Simulation summary

reaction Ni(tmeda)(CH3)Cl* + H* → Ni(tmeda)Cl* + CH4* on Al-terminated Ni2Al3(10-11), tmeda: tetramethylethylenediamine by rev-vdW-DF2 (remark: this method puts whole depositions too far uphill; a bond is so stretched that an adsorbate may be little more than its pieces) => reaction energy with each species adsorbed separately -0.35 eV
monoclinic hafnium(IV) oxide, Si-Si pair (Si_Hf–Si_Hf), net spin 0 μB at charge 0 and 1 μB at charge -1 by hybrid DFT (HSE06) (remark: one charge is never the lowest (negative U); from an extrapolated curve; such values missed their lab check) => ΔE_rel at q = -1, initial geometry q = 0 2.52 eV
reaction SiOC(CH3)(CHC(CH3)(O))* → acac* + Si* on Co/Si-terminated CoSi2(110), acac: acetylacetonate by harmonic transition-state theory on rev-vdW-DF2 (remark: this method missed its lab check on barriers) => log10 of the rate constant of the forward reaction in s⁻¹ at 200 °C 8.3, log10 of the rate constant of the forward reaction in s⁻¹ at 300 °C 8.9, log10 of the rate constant of the forward reaction in s⁻¹ at 400 °C 9.4, log10 k_b (s⁻¹ per site, unit coverages) at 300 °C 7.6
niobium subnitride (P-31m, #162), Cd_i diffusion by RPBE on r2SCAN geometries (remark: not checked against measurements) => E_m in the (001) plane 1.48 eV, upper bound on the 3D migration barrier 2.83 eV, highest saddle-point energy along the Cd diffusion path relative to bulk Cd 8.84 eV